Computed values

formula & space group & system & functional & remark & result \\
\hline
PbY₆Ge₃Si₄ & P1, triclinic & - & r2SCAN & - & volume per atom 22.2 Å³ per atom \\
Ga₄Se₃S & Cm, monoclinic & ultrathin sheet, 1 layer & LDA & doubtful & hole effective mass (harmonic mean over directions) 2.801 m₀ \\
GaZn₃Ni₃ & R3̄m, rhombohedral & Si replacing Ga (Si_Ga), 1 in 4 & LDA & - & mean density of states in a window of roughly ±0.4 eV centred on EF 0.452 states/eV per atom \\
In₄ZnBa & P2₁/m, monoclinic & Sr replacing Ba (Sr_Ba), 1 in 4 & PBEsol & - & substitution energy 0.19 eV \\